compound	case	functional	remark	ΔE_mix vs. isostructural 2D In3GaSe4 and 2D Al3GaSe4 [meV per atom]
Al5InGa2Se8	sheet	PBE+D3(BJ)	doubtful: it includes the strain energy of another functional's geometry	-6.367